DFT results

amorphous phase of InGaZnO₄ (270 K/ps quench), Zn atom (with a share of the trapped electrons; neighbours O at 1.91, 2.00 and 2.36 Å; nearest metal Zn at 2.50 Å; 1.67 Å from the defect) at an O vacancy holding one H (charge -1; as H on metal; the missing O was bonded to 1 In, 1 Ga and 2 Zn; nearest metals Zn at 1.7 Å, Zn at 1.8 Å, Ga at 1.8 Å, In at 2.6 Å and Zn at 3.3 Å); r2SCAN ΔSCF (remark: not checked against measurements; a learned potential made the glass; it may ionize in a larger cell; metals trap two of the electrons, and in HSE06 such forms are almost never as stable as charge +1; without the cell's charged background, about 0.2 eV higher per unit of positive charge); ΔBE(Zn 2p) relative to the Zn mean in the defect-free film -0.31 eV